tetragonal Au2 Bi1 In1 (#123), uniaxial [100] strain of -2.25%, laterally clamped / rMGGAC (remark: doubtful: the run may have ended in a false, metastable or unconverged electronic or spin state) / density of states within about 0.2 eV of the Fermi energy 0.391 states/eV per atom / average v_F 10.61 10⁵ m/s
Mg4Li3Ge (R-3m) / HSE06 / density of states within about 0.2 eV of the Fermi energy 0.272 states/eV per atom
rhombohedral Cu3 F3 O3 Te1 (#146) / r2SCAN+rVV10 / density of states within about 0.2 eV of the Fermi energy 0.459 states/eV per atom / degree of spin polarisation around E_F -99.80 % / maximum atom-resolved spin moment 0.639 Bohr magnetons
L12 NbRu₃, uniaxial [110] strain of -1.2% / WC / density of states within about 0.2 eV of the Fermi energy 1.135 states/eV per atom / average v_F 4.708 10⁵ m/s
orthorhombic Mn3 Ni2 Pt1 (#65) / PBEsol (remark: not the ground state) / density of states within about 0.2 eV of the Fermi energy 0.654 states/eV per atom / degree of spin polarisation around E_F -33.28 % / maximum atom-resolved spin moment 3.544 Bohr magnetons
RuPtPdCu (F-43m) / r2SCAN+rVV10 / density of states within about 0.2 eV of the Fermi energy 0.712 states/eV per atom / average v_F 2.811 10⁵ m/s / degree of spin polarisation around E_F -34.34 % / maximum atom-resolved spin moment 2.201 Bohr magnetons
orthorhombic Al2 As1 N1 (#51) / rev-vdW-DF2 / density of states within about 0.2 eV of the Fermi energy 0.030 states/eV per atom
triclinic Au2 Mo3 V1 (#1), constrained to the Nb₃VAu₂ lattice / PBEsol / density of states within about 0.2 eV of the Fermi energy 0.815 states/eV per atom
orthorhombic Ga3 Nb2 (#63) / r2SCAN / density of states within about 0.2 eV of the Fermi energy 0.423 states/eV per atom
tetragonal Al3 Ir1 Mn2 (#123) / WC / density of states within about 0.2 eV of the Fermi energy 0.666 states/eV per atom / degree of spin polarisation around E_F -76.83 % / maximum atom-resolved spin moment 1.711 Bohr magnetons / magnetocrystalline anisotropy per atom (positive favours an easy axis over an easy plane) 0.032 meV per atom / K_MCA (> 0 for an easy axis) 0.401 MJ/m³ / μ_orb of the most magnetic element 0.052 Bohr magnetons
hexagonal diindium selenide (#194) / SCAN / density of states within about 0.2 eV of the Fermi energy 0.304 states/eV per atom
monoclinic Co3 Cu1 Pt3 (#8) / PBEsol / density of states within about 0.2 eV of the Fermi energy 0.985 states/eV per atom / degree of spin polarisation around E_F -59.90 % / maximum atom-resolved spin moment 1.862 Bohr magnetons
hexagonal La3 Mg3 Ni1 Pd2 (#189) / PBEsol / density of states within about 0.2 eV of the Fermi energy 0.754 states/eV per atom
cubic Hg1 Ir7 (#225) / HSE06 (remark: doubtful) / density of states within about 0.2 eV of the Fermi energy 0.543 states/eV per atom
cubic Ag1 In1 Li2 (#216) / WC / density of states within about 0.2 eV of the Fermi energy 0.320 states/eV per atom / average v_F 10.38 10⁵ m/s
Pt3HgIn2 (P4/mmm) / BEEF-vdW (remark: doubtful: it relaxed to a cell whose proportions differ from the given one's by over 8%) / density of states within about 0.2 eV of the Fermi energy 0.451 states/eV per atom
rhombohedral Mo1 N2 Nb1 (#166) / LDA / density of states within about 0.2 eV of the Fermi energy 0.680 states/eV per atom / average v_F 5.242 10⁵ m/s
orthorhombic Al1 As1 Bi4 Ga4 (#44) / LDA / density of states within about 0.2 eV of the Fermi energy 0.083 states/eV per atom
MnCoSn (I4mm) / HISS / density of states within about 0.2 eV of the Fermi energy 0.153 states/eV per atom / degree of spin polarisation around E_F 37.97 % / maximum atom-resolved spin moment 4.268 Bohr magnetons
orthorhombic Hf2 N1 Pd1 (#63), uniaxial [100] strain of +3% / HSE12s / density of states within about 0.2 eV of the Fermi energy 0.510 states/eV per atom
tetragonal Ag1 In5 La1 (#123) / HSE06 / density of states within about 0.2 eV of the Fermi energy 0.344 states/eV per atom / polycrystalline shear modulus in the Voigt-Reuss-Hill approximation 22.45 GPa / Young's modulus (Voigt–Reuss–Hill average) 59.06 GPa / elastic modulus C11 92.95 GPa / elastic modulus C12 22.66 GPa / elastic modulus C13 40.06 GPa
tetragonal Ag1 Ba1 Sn6 (#123) / r2SCAN / density of states within about 0.2 eV of the Fermi energy 0.385 states/eV per atom
Ti4CoHg3 (P4/mmm), on the lattice of Ti4CoZn3 / HSE06 / density of states within about 0.2 eV of the Fermi energy 0.761 states/eV per atom
orthorhombic Au1 Co1 Fe1 V1 (#47) / PBEsol (remark: doubtful) / density of states within about 0.2 eV of the Fermi energy 0.783 states/eV per atom / average v_F 2.267 10⁵ m/s / degree of spin polarisation around E_F -86.72 % / polycrystalline shear modulus in the Voigt-Reuss-Hill approximation 124.2 GPa / Young's modulus (Voigt–Reuss–Hill average) 308.8 GPa / maximum atom-resolved spin moment 1.779 Bohr magnetons